{"formula": "Na4CeHo3S8", "sg": "No. 166", "xc": "r²SCAN", "local magnetic moment on Ce excluding the Ho 4f moments [μB]": 0.99}
{"formula": "K4CeHo3O8", "sg": "No. 166", "xc": "r2SCAN+U", "local magnetic moment on Ce excluding the Ho 4f moments [μB]": 0.92}